Calculated properties

When WMoF6 (space group Fm-3m) is calculated with DFT (r2SCAN), the mass per unit volume is 4.79 g/cc, the E_hull (compound itself excluded from the hull) is 181 meV atom⁻¹ and the crystal binding energy relative to isolated atoms is 4.74 eV atom⁻¹.
When LuIn4 (space group Cmmm) is calculated with DFT (r2SCAN), the average volume per atom is 24.2 Å³/atom.
When rhombohedral LaAlO3 (space group R-3c) is calculated with DFT (r2SCAN), the calculated VBM–CBM gap is 4.38 eV. As measured, it has a band gap of 5.6 eV (perovskite).
We ran DFT (r2SCAN) on K2CoMnS4 (space group I-4) and found that its largest local moment is 3.23 μ_B, its μ0M is 0.00 T, its absolute value of the spin polarization at EF is 100 % and its energy of the lowest non-ferromagnetic order relative to the ferromagnetic state is -191.6 meV per magnetic atom.
When Sn (space group Pmma) is calculated with DFT (r2SCAN), the magnetic moment per atom is 0.00 μ_B/atom.
We ran DFT (r2SCAN) on CaIrAs (space group Pmc21) and found that its average volume per atom is 20.9 Å³/atom.
We ran r2SCAN+rVV10 on LiTaAs2 (space group I-42d) and found that its formation energy per atom is -0.20 eV atom⁻¹.
When RbSnCl3 (space group R3m) is calculated with hybrid DFT (HSE06), the calculated minimum vertical gap between the valence and conduction bands is 5.18 eV.
When Fe4BeB (space group P4/mcc) is calculated with DFT (r2SCAN), the formation energy per atom is -0.17 eV atom⁻¹.
We ran r2SCAN+rVV10 on LiH2AsO4 (space group P42cm) and found that its formation energy per atom is -1.46 eV atom⁻¹.
When Ca3VN3 (space group Cmcm) is calculated with DFT-PBE, the formation energy per atom is -1.06 eV atom⁻¹.
We ran DFT-PBE on BaY(BO3)(CO3) (space group P21/m) and found that its magnetic moment per atom is 0.00 μ_B/atom.